First-principles data

Formula  Symmetry  System  Theory  Theoretical widest gap near the Fermi level [eV]  Theoretical gap between filled and empty levels [eV]
rubidium hexafluoronickelate(IV)  No. 225  -  PBE  5.236  1.871
Cu2InAlO4  Pnnm  neutral In vacancy, 32-atom cell  PBE  0.767  0.000